Compound	Symmetry	System	Method	Remark	Result
ferroelectric orthorhombic HfO₂	-	In_Hf, charge -2, spin 1/2, about C1 symmetry, nucleus: O with 2 Hf at 2.03 Å and 1 In at 2.15 Å, 2.15 Å from the atom with the most spin	r2SCAN on HSE06 geometries	this charge is never the stable one; the electron may be partly the host's own	¹⁷O CQ 1.74 MHz; Voronoi spin population of the atom 0.065 electrons
cubic TaC	Fm3̄m, #225	vacancy-mediated Bi diffusion, substitutional on the C site, paired with V_C	r2SCAN	-	net Bader charge of the Bi atom in the transition state -0.73 e; transition-state bismuth magnetic moment 0 Bohr magnetons; saddle-point relaxation volume 29.6 Å^3; shortest Bi–Ta separation in the transition-state geometry 2.52 Å; shortest Bi–C separation in the transition-state geometry 2.74 Å
sheet of NbOI₂-type NbOClI, Cl side up and I side down	-	most stable candidate from a 1x1 search, polar-phase cell, SG P2	r2SCAN+rVV10	not checked against measurements; only roughly relaxed, and may have returned to the polar or another known form	energy referenced to the polar configuration 4 meV per 8-atom cell; absolute value of the vacuum-level step across it 1.04 V; vertical distance between the topmost and bottommost atoms 4.24 Å
α-cristobalite SiO2(101) with 4.9 single silanols per nm²	-	loss peak (mostly the O-H stretch of hydrogen-bonded OH bonded to Si; the lower in wavenumber of 2 such) in the infrared difference spectrum (after less before, reacting groups only, field normal to the surface, 20 cm-1 line width) of the step Hf-O-H* + GaMe3 → Hf-O-GaMe2* + CH4 (earlier: HfCl4 binds at O-H and loses Cl as HCl, then H2O replaces the grafted group's Cl with OH, releasing HCl (three times)), 1.6 nm² cell	r2SCAN+rVV10	such values missed their lab check in r2SCAN+rVV10; the product may have lower forms	harmonic vibrational frequency 3331 cm-1
bare CoSi2(111), ending in a Si-Co-Si trilayer	-	C atom (in C4CoO4; bonded to O and Co, and to Co and Si of the surface) of reacted Co2(CO)8 (split into 2 × C4CoO4 (on Co and Si)), coverage 0.91 per nm²	r2SCAN ΔSCF on r2SCAN+rVV10 geometries	not checked against measurements; other products may be lower	core-level C 1s binding-energy shift (relative to C bonded to O and Co in gaseous Co2(CO)8, a mean over 6 such atoms, after adding the adsorbate-free surface's work function) -3.03 eV; initial-state part of the C 1s shift (relative to C bonded to O and Co in gaseous Co2(CO)8, a mean over 6 such atoms, after adding the adsorbate-free surface's work function) 0.42 eV; final-state (screening) part of the C 1s shift (relative to C bonded to O and Co in gaseous Co2(CO)8, a mean over 6 such atoms, after adding the adsorbate-free surface's work function) -3.45 eV
elementary step Rh(acac)3* → Rh(acac)2* + acac* on Rh(211) with 1.1 acac nm⁻² preadsorbed	-	1.78 nm² cell, acac: acetylacetonate	harmonic transition-state theory on RPBE//rev-vdW-DF2	any barrier to entering the layer is left out; DFT didn't follow the whole path; may be too fast, as any rise to the separated fragments isn't counted	decadic logarithm of the reactive sticking coefficient at 300 °C in the absence of blocking by the layer -31.1
missing O atom with H added, near the boundary of amorphous La₂O₃ on amorphous SiO₂	-	6.0 Å from interface 1 on the amorphous SiO₂ side	HSE06	one site in one model; this method missed its lab check	isotropic Si-29 hyperfine coupling constant of the atom with the largest spin density, charge state 0 -1089.2 MHz
zinc-blende GaAs	-	(Ga_As–Si_As) defect complex, charge +1, spin 1, about Cs symmetry, nucleus: Ga with 3 Ga at 2.55 to 2.59 Å, part of the defect and with the most spin	HSE06	the ground state is unsure; the isotropic part lacks core polarization	gallium-69 contact hyperfine constant -149 MHz; b(⁶⁹Ga) (axial hf term, A∥ = a + 2b) -41.8 MHz